Calculated properties

With PET-OMat-S (machine-learned potential), we obtain for AgSc2In (P4/mmm) a C44 of 56.82 GPa, an isotropic Poisson ratio (VRH) of 0.318, a longitudinal sound velocity vl (polycrystalline) of 4.322 km s⁻¹, a transverse wave speed cT in a polycrystalline solid of 2.233 km s⁻¹ and an elastic Debye temperature θD of 267.1 K.

Calculations on Ca2AuN (R-3m) with PET-MAD-S 1.6 (machine-learned potential) yield a C44 of 31.43 GPa, an isotropic Poisson ratio (VRH) of 0.272, a longitudinal sound velocity vl (polycrystalline) of 4.175 km s⁻¹, a transverse wave speed cT in a polycrystalline solid of 2.335 km s⁻¹ and an elastic Debye temperature θD of 284.8 K.

Calculations on ordered Cd0.5Zn0.5S0.75Te0.25 (R3m) with MACE-MPA-0 (machine-learned potential) yield a C44 of 12.92 GPa, an isotropic Poisson ratio (VRH) of 0.342, a longitudinal sound velocity vl (polycrystalline) of 3.779 km s⁻¹, a transverse wave speed cT in a polycrystalline solid of 1.851 km s⁻¹ and an elastic Debye temperature θD of 210.9 K.

Calculations on ordered Cd0.2Hg0.8Se0.8Te0.2 (I-4m2) with MACE-MPA-0 (machine-learned potential) yield a C44 of 20.58 GPa, an isotropic Poisson ratio (VRH) of 0.342, a longitudinal sound velocity vl (polycrystalline) of 2.831 km s⁻¹, a transverse wave speed cT in a polycrystalline solid of 1.389 km s⁻¹ and an elastic Debye temperature θD of 146.1 K.

With PET-MAD-S 1.6 (machine-learned potential), we obtain for BaMgGa3 (I-4m2) a C44 of 43.71 GPa, an isotropic Poisson ratio (VRH) of 0.193, a longitudinal sound velocity vl (polycrystalline) of 4.100 km s⁻¹, a transverse wave speed cT in a polycrystalline solid of 2.529 km s⁻¹ and an elastic Debye temperature θD of 289.6 K.

Calculations on Hf2ZrN2 (R3m) with PET-MAD-S 1.6 (machine-learned potential) yield a C44 of 47.76 GPa, an isotropic Poisson ratio (VRH) of 0.301, a longitudinal sound velocity vl (polycrystalline) of 5.043 km s⁻¹, a transverse wave speed cT in a polycrystalline solid of 2.691 km s⁻¹ and an elastic Debye temperature θD of 370.5 K.

Calculations on NiAu2Zn (P4/mmm) with MACE-MPA-0 (machine-learned potential) yield a C44 of 66.75 GPa, an isotropic Poisson ratio (VRH) of 0.361, a longitudinal sound velocity vl (polycrystalline) of 3.687 km s⁻¹, a transverse wave speed cT in a polycrystalline solid of 1.720 km s⁻¹ and an elastic Debye temperature θD of 232.9 K.

Calculations on BaSrZn (F-43m) with PBEsol yield a C44 of 3.47 GPa, an unscreened plasma energy averaged over polarisation directions of 2.810 eV, a mean ρ0 × λ over crystal directions of 18.96 10⁻¹⁶ Ω m², an isotropic Poisson ratio (VRH) of 0.339, a longitudinal sound velocity vl (polycrystalline) of 2.522 km s⁻¹ and a transverse wave speed cT in a polycrystalline solid of 1.244 km s⁻¹.

With SevenNet-0 (machine-learned potential), we obtain for Ti2CB (P-3m1) a C44 of 190.6 GPa, an isotropic Poisson ratio (VRH) of 0.282, a longitudinal sound velocity vl (polycrystalline) of 9.371 km s⁻¹, a transverse wave speed cT in a polycrystalline solid of 5.165 km s⁻¹ and an elastic Debye temperature θD of 773.6 K.

With MACE-MPA-0 (machine-learned potential), we obtain for NaLiZnSe2 (P3m1) a C44 of 12.72 GPa, an isotropic Poisson ratio (VRH) of 0.269, a longitudinal sound velocity vl (polycrystalline) of 3.778 km s⁻¹, a transverse wave speed cT in a polycrystalline solid of 2.124 km s⁻¹ and an elastic Debye temperature θD of 252.1 K.

With PET-MAD-S 1.6 (machine-learned potential), we obtain for YNbGe (P4/nmm) (remark: doubtful: the cell is unstable against strain in DFT) a C44 of 56.32 GPa and an isotropic Poisson ratio (VRH) of 0.330.

With PET-OMAD-S (machine-learned potential), we obtain for Ti2WCu (P4/mmm) a C44 of 47.76 GPa, an isotropic Poisson ratio (VRH) of 0.364, a longitudinal sound velocity vl (polycrystalline) of 4.657 km s⁻¹, a transverse wave speed cT in a polycrystalline solid of 2.156 km s⁻¹ and an elastic Debye temperature θD of 294.4 K.